Compound & Case & Functional & Remark & Formation energy at the electrode's Fermi level (against fcc Al and hcp Ti) [eV] \\
\hline
Al on Ti's site in a stack of monoclinic HfO2(010) between TiN(001) electrodes with 7.5 more O per nm² & in the electrode's outer plane at interface 1, at a site bonded to 5 N + 1 O, 9.4×10¹³ per cm² & LAK & one site in one model; not checked against measurements & 1.55 \\